- 8-formula-unit BaTiO3 perovskite supercell with 6 Y substituted for Ba and 6 Al for Ti, single SQS, relaxed to zero stress: r²SCAN+rVV10 (remark: not checked against measurements) energy of formation from the perovskites, 0.25 BaTiO3 + 0.75 YAlO3 329.6 meV per formula unit